First-principles data

Formula & Symmetry & Functional & Density of states within about 0.2 eV of the Fermi level [states/eV per atom] & Mean Fermi velocity [10⁵ m/s] \\
\hline
TaNb & P21/m & LDA & 1.417 & 4.062 \\